NaCu₂VS₄ [No. 111], uniaxial [110] strain of +2.4%, laterally clamped by HSE06 hybrid DFT (remark: doubtful) -> hole effective mass (harmonic mean over directions) 0.782 m₀
TaNbC2 [P-6m2] by r2SCAN meta-GGA -> lattice constant a 3.104 Å, lattice parameter c 5.356 Å, ρ 11.07 g/cm3, mean nearest-neighbour distance 2.235 Å, shortest Nb–neighbor distance in the first coordination shell 2.240 Å, distance from Nb to its farthest first-shell neighbor 2.240 Å
Zr₃B₂ [No. 127] by r2SCAN meta-GGA -> lattice constant a 6.535 Å, lattice parameter c 3.554 Å, ρ 6.461 g/cm3, mean nearest-neighbour distance 2.283 Å
CaMn2Sb2 [P-3m1], +1% biaxial strain in the (0001) plane by DFT (PBEsol) (remark: not the ground state) -> cell volume per atom 23.1 A^3/atom
Y₃ScGeBiS₂ [No. 6] by DFT (PBEsol) -> heat of formation -1.45 eV/atom
Ba₂GaSb₂ [No. 36] by DFT (PBEsol) -> density of electronic states g(E) within roughly 0.2 eV on either side of the Fermi level 0.345 states/eV per atom
HfCo5 [Cmmm] by HSE06 hybrid DFT -> computed E_g 0.00 eV
Ba₂TlSbO₆ [No. 123] by MACE-MPA-0 (machine-learned potential) -> arithmetic mean of the Voigt and Reuss shear moduli 54.94 GPa, Young's modulus (Voigt–Reuss–Hill average) 139.0 GPa, elastic tensor component C11 197.6 GPa, elastic tensor component C12 68.15 GPa, elastic tensor component C13 50.72 GPa, elastic tensor component C33 159.5 GPa